Calculations on BiSbCl6 [Pmn21] with r²SCAN yield a compression modulus of 8 GPa.
With r²SCAN, we obtain for BaGa(BO3)F2 [P63/m, no. 176] a compression modulus of 78 GPa.